r2SCAN+rVV10 gives the reaction H2O(g) → OH* + H* (dissociative adsorption; OH goes to the Si atom and H to the Ge atom) at the two atoms of one dimer (bare Si and bare Ge) on clean Si(001)-2×1 (2.36 nm² cell) a d(O–Si) at the TS (bond formed) of 1.80 Å, a d(H–Ge) at the TS (bond formed) of 1.84 Å, a R(O-H) in the transition-state geometry, bond broken of 1.30 Å and a lower-bound estimate of the transition structure's imaginary frequency of 1300 cm-1. DD-PBE0 gives O vacancy in amorphous In–Zn–O with a cation ratio In:Zn of 1:1 (independent structural model 4 with 162 atoms) (remark: a learned potential made the glass; not checked against measurements; the highest saddle's energy is only estimated) a percolation threshold energy for long-range hopping above the most stable site, charge state +2 of 1.46 eV. ωB97X-D3(BJ) predicts that gaseous BMe2(SiCl3)⁺ (doublet, cation of: dimethyl(trichlorosilyl)borane) has a Hirshfeld atomic charge of B of 0.29 e, a Hirshfeld fragment charge per coordinated methyl group of 0.12 e, a Hirshfeld charge on the trichlorosilyl ligand of 0.47 e, a net Hirshfeld spin population at the B site of 0.27, a Hirshfeld Nα − Nβ for each methyl ligand of 0.09 and a Hirshfeld spin population on the trichlorosilyl ligand of 0.54. rev-vdW-DF2//r2SCAN+rVV10 predicts that fluorinated α-Al2O3(0001), with 15.3 bridging F per nm², after adsorbing 2.9 HF per nm² (1.37 nm² cell) (remark: a rebuilt layer, which a real surface needn't reach) has a vacuum potential energy step change from the unmodified surface, relative to the deep-slab potential of -0.27 eV.